Calculated properties

compound	case	theory	remark	result
Si dangling bond with two N and one O back bonds near the Si(001)/Si2N2O interface	3.4 Å into the amorphous Si2N2O from interface 2, total charge 0, reaction: Si-H + HF → Si-F + H2	r2SCAN + harmonic transition-state theory	one path at one site in one model; the reactants have a lower arrangement; only H's modes are counted; no tunnelling; not checked against measurements	kinetic isotope effect on the forward rate, hydrogen over deuterium (at 125 °C) 3.3; kinetic isotope effect on the forward rate, hydrogen over deuterium (at 400 °C) 2.2
regular In-O bond near the a-HfO2/a-InGaZn4O7 interface	0.7 Å into the amorphous InGaZn4O7 from interface 2, total charge 0, reaction: among the atoms of In-O + HF, a step that breaks Ga-F, Zn-O, Zn-O, Zn-O, O-Hf, Hf-O, Hf-O and O-H and forms Zn-F, Zn-O, Zn-O, O-Hf, O-Hf, Hf-O, Hf-O and O-H	r2SCAN + harmonic transition-state theory	one path at one site in one model; a more direct path may be much lower; an end point may not be fully relaxed; may include a change elsewhere in the stack; more than one step, with one saddle converged; only H's modes are counted, with one too many at the saddle; no tunnelling; not checked against measurements	kinetic isotope effect on the forward rate, hydrogen over deuterium (at 125 °C) 1.2; kinetic isotope effect on the forward rate, hydrogen over deuterium (at 400 °C) 1.0; kinetic isotope effect on the reverse rate, hydrogen over deuterium (at 125 °C) 1.2; kinetic isotope effect on the reverse rate, hydrogen over deuterium (at 400 °C) 1.1
regular Hf-O bond near the a-HfO2/a-In3GaZn2O8 interface	0.8 Å into the amorphous HfO2 from interface 1, total charge 0, reaction: Hf-O + H2 → Hf-H + H-O	r2SCAN + harmonic transition-state theory	one path at one site in one model; only H's modes are counted, with one too many at the saddle; no tunnelling; not checked against measurements	kinetic isotope effect on the forward rate, hydrogen over deuterium (at 125 °C) 1.9; kinetic isotope effect on the forward rate, hydrogen over deuterium (at 400 °C) 1.6; kinetic isotope effect on the reverse rate, hydrogen over deuterium (at 125 °C) 2.5; kinetic isotope effect on the reverse rate, hydrogen over deuterium (at 400 °C) 1.6
O vacancy near the interfaces of HfO2 over SiO2 on Si(001)	0.3 Å into the Si from interface 1, the upper (001) face of Si against SiO2, total charge 0, reaction: Si-Si + NH3 → Si-NH2 + H-Si	r2SCAN + harmonic transition-state theory	one path at one site in one model; only H's modes are counted; no tunnelling; not checked against measurements	kinetic isotope effect on the forward rate, hydrogen over deuterium (at 125 °C) 5.3; kinetic isotope effect on the forward rate, hydrogen over deuterium (at 400 °C) 2.7; kinetic isotope effect on the reverse rate, hydrogen over deuterium (at 125 °C) 1.9; kinetic isotope effect on the reverse rate, hydrogen over deuterium (at 400 °C) 1.6
vacant O site near the boundary between non-crystalline HfO2 and non-crystalline SiO2	1.2 Å into the amorphous HfO2 from interface 1, total charge +1, reaction: H in the O vacancy → the vacancy + H on a nearby anion	r2SCAN + harmonic transition-state theory	one path at one site in one model; only H's modes are counted; no tunnelling; not checked against measurements	kinetic isotope effect on the forward rate, hydrogen over deuterium (at 125 °C) 0.9; kinetic isotope effect on the forward rate, hydrogen over deuterium (at 400 °C) 1.1
regular Si-O bond near the interface of Al2O3 on Si(001)	0.0 Å into the Si from interface 1, the upper (001) face of Si against Al2O3, total charge 0, reaction: Si-O + H2O → Si-OH + H-O	r2SCAN + harmonic transition-state theory	one path at one site in one model; the bonds that change differ from those named; only H's modes are counted; no tunnelling; not checked against measurements	kinetic isotope effect on the forward rate, hydrogen over deuterium (at 125 °C) 1.7; kinetic isotope effect on the forward rate, hydrogen over deuterium (at 400 °C) 1.5; kinetic isotope effect on the reverse rate, hydrogen over deuterium (at 125 °C) 1.6; kinetic isotope effect on the reverse rate, hydrogen over deuterium (at 400 °C) 1.5
Si3≡C• dangling bond near the Al2O3/4H-SiC(0001) interface	1.0 Å into the 4H-SiC from interface 2, the C face, (000-1), of 4H-SiC against Al2O3, total charge +1, reaction: among the atoms of C-H + H on an anion, a step that breaks C-H, O-Al and O-H and forms C-H, O-H and Al-O	r2SCAN + harmonic transition-state theory	one path at one site in one model; a more direct path may be much lower; only H's modes are counted; no tunnelling; not checked against measurements	kinetic isotope effect on the forward rate, hydrogen over deuterium (at 125 °C) 5.4; kinetic isotope effect on the forward rate, hydrogen over deuterium (at 400 °C) 2.8; kinetic isotope effect on the reverse rate, hydrogen over deuterium (at 125 °C) 5.4; kinetic isotope effect on the reverse rate, hydrogen over deuterium (at 400 °C) 2.7
dangling bond on a Ga atom back-bonded to two As and one O, near the interface between Al2O3 and GaAs(001) terminated by Ga	0.8 Å into the GaAs from interface 1, the upper cation-terminated (001) face of GaAs against Al2O3, total charge 0, reaction: Ga-H → H in one of that atom's back bonds	r2SCAN + harmonic transition-state theory	one path at one site in one model; only H's modes are counted; no tunnelling; not checked against measurements	kinetic isotope effect on the forward rate, hydrogen over deuterium (at 125 °C) 1.7; kinetic isotope effect on the forward rate, hydrogen over deuterium (at 400 °C) 1.5; kinetic isotope effect on the reverse rate, hydrogen over deuterium (at 125 °C) 1.7; kinetic isotope effect on the reverse rate, hydrogen over deuterium (at 400 °C) 1.5
Ge dangling bond back-bonded to three Ge atoms near the GeO2/Ge(001) interface	0.9 Å into the Ge from interface 1, total charge 0, reaction: Ge-H + H2O → Ge-OH + H2	r2SCAN + harmonic transition-state theory	one path at one site in one model; only H's modes are counted; no tunnelling; not checked against measurements	kinetic isotope effect on the forward rate, hydrogen over deuterium (at 125 °C) 4.7; kinetic isotope effect on the forward rate, hydrogen over deuterium (at 400 °C) 2.7
interface model 2 of SiO2 on Si(001)	Si dangling bond (backed by three Si, a centre of the Pb family) near the interface, 1.2 Å into the Si from interface 2, total charge 0, reaction: Si-H + H2O → Si-OH + H2	r2SCAN + harmonic transition-state theory	one path at one site in one model; a route with other bond changes is lower; only H's modes are counted; no tunnelling; not checked against measurements	kinetic isotope effect on the forward rate, hydrogen over deuterium (at 125 °C) 4.3; kinetic isotope effect on the forward rate, hydrogen over deuterium (at 400 °C) 2.6; kinetic isotope effect on the reverse rate, hydrogen over deuterium (at 125 °C) 2.2; kinetic isotope effect on the reverse rate, hydrogen over deuterium (at 400 °C) 2.1
non-defect O atom near the interface of a-InGa3Zn2O8 with an a-Al2O3 overlayer	1.9 Å into the amorphous Al2O3 from interface 2, total charge +1, reaction: O-H → H on another O, sought towards the channel's middle	r2SCAN + harmonic transition-state theory	one path at one site in one model; only H's modes are counted; no tunnelling; not checked against measurements	kinetic isotope effect on the forward rate, hydrogen over deuterium (at 125 °C) 3.7; kinetic isotope effect on the forward rate, hydrogen over deuterium (at 400 °C) 2.4
an O vacancy near the interface of amorphous SiO2 on amorphous InGaZnO4 (model 2)	5.4 Å into the amorphous SiO2 from interface 1, total charge 0, reaction: Si-Si + H2 → Si-H + H-Si	r2SCAN + harmonic transition-state theory	one path at one site in one model; may include a change elsewhere in the stack; only H's modes are counted; no tunnelling; not checked against measurements	kinetic isotope effect on the forward rate, hydrogen over deuterium (at 125 °C) 1.8; kinetic isotope effect on the forward rate, hydrogen over deuterium (at 400 °C) 1.9; kinetic isotope effect on the reverse rate, hydrogen over deuterium (at 125 °C) 2.8; kinetic isotope effect on the reverse rate, hydrogen over deuterium (at 400 °C) 2.0